Computed values

crystal & symmetry & theory & electronic density of states at the Fermi level N(E$_F$) [per eV per atom] \\
\hline
orthorhombic Y$_4$CS$_3$ & No. 65 & r2SCAN & 0.26 \\
tetragonal CaLa$_2$Pd$_2$ & No. 127 & r2SCAN & 0.81 \\
orthorhombic Ti$_2$Rh$_5$Au & No. 55 & r2SCAN & 0.65 \\
ScZn2Al & Ama2 & r2SCAN & 0.40 \\
orthorhombic YNi$_6$Pt$_6$ & No. 71 & r2SCAN & 0.75 \\
cubic BaYMg$_4$ & No. 216 & r2SCAN & 0.66 \\
Hf2GaAs3 & P-4m2 & r2SCAN & 0.28 \\
monoclinic Mg$_2$Cu$_3$Ge$_2$ & No. 12 & r2SCAN & 0.29 \\
CrCoGe & P63/mmc & r2SCAN & 0.73 \\
orthorhombic La$_3$Ag$_9$Ga$_2$ & No. 71 & r2SCAN & 0.52 \\
BaPdBi2 & Cmcm & r2SCAN+rVV10 & 0.32 \\
Mo2C & Pnnm & r2SCAN & 0.56 \\
orthorhombic AgPtAuO$_4$ & No. 74 & r2SCAN & 0.29 \\
tetragonal ordered In$_{0.75}$Ga$_{0.25}$ & No. 123 & r2SCAN & 0.44 \\
tetragonal Sc$_5$Rh$_2$Pt & No. 140 & r2SCAN & 0.89 \\
hexagonal SrCu$_3$Ga$_2$ & No. 191 & r2SCAN & 0.51 \\
ZrTi2Co9 & R-3m & r2SCAN & 1.04 \\
Sr5AuP & P21/m & r2SCAN & 0.44 \\
tetragonal IrIn$_3$ & No. 136 & r2SCAN & 0.19 \\
VRh8Pt2 & P-1 & r2SCAN & 1.25 \\
orthorhombic Pd$_{14}$CuSb & No. 38 & r2SCAN & 1.15 \\
ZrCo4B4 & P42/n & r2SCAN & 0.22 \\
hexagonal Mn$_3$C (trimanganese carbide) & No. 182 & r2SCAN & 0.73 \\
orthorhombic NbVMo$_6$ & No. 38 & r2SCAN & 0.48 \\
orthorhombic Rb$_4$(O$_2$)$_3$ (rubidium sesquioxide) & No. 43 & r2SCAN & 0.41 \\
monoclinic Sr$_5$Zn$_5$Ga$_2$ & No. 12 & r2SCAN & 0.70 \\
trigonal LiTiTe$_2$ & No. 164 & r2SCAN & 0.30 \\
orthorhombic YSc$_7$ & No. 71 & r2SCAN & 0.90 \\
rhombohedral Ba$_2$Mg$_6$ZnGa & No. 166 & r2SCAN & 0.36 \\
monoclinic Sr$_3$Pt$_2$Ge$_4$ & No. 12 & r2SCAN & 0.31 \\
monoclinic BaIn$_3$Sn$_2$ & No. 12 & r2SCAN & 0.33 \\
monoclinic Sc$_6$AsP$_2$Te$_3$ & No. 12 & r2SCAN & 0.46 \\